Calculated properties

| crystal | space group | theory | remark | net magnetic moment [μB/atom] |
|---|---|---|---|---|
| Cd₂InMo₃Se₈ | No. 166 | r²SCAN | - | 0.00 |
| Li2TiGeO5 | P4/nmm | r²SCAN | - | 0.00 |
| Ag₂WSe₄ | No. 121 | vdW-DF-cx | - | 0.00 |
| Ba₂PtZn | No. 160 | optB86b-vdW | - | 0.00 |
| Sc₃In₅ | No. 65 | r²SCAN | - | 0.00 |
| K₂BeSe₂ | No. 72 | r²SCAN | - | 0.00 |
| RbLuO₂ | No. 166 | r²SCAN | - | 0.00 |
| RbPt₂S₃ | No. 166 | HSE | - | 0.00 |
| Li₂Si | No. 166 | r²SCAN | - | 0.00 |
| Si₂BP | No. 160 | r²SCAN | - | 0.00 |
| NbSn₂ | No. 180 | r²SCAN | - | 0.00 |
| CsCoO2 | P21/c | r²SCAN+U+rVV10 | - | 0.00 |
| ScIrO₄ | No. 13 | r²SCAN | - | 0.00 |
| niobium(III) oxide (Nb₂O₃) | No. 15 | HSE | - | 0.00 |
| RbNi4As3 | P4/mmm | GGA-PBEsol | - | 0.00 |
| DyPaO₄ | No. 141 | r²SCAN | 4f moments left out | 0.00 |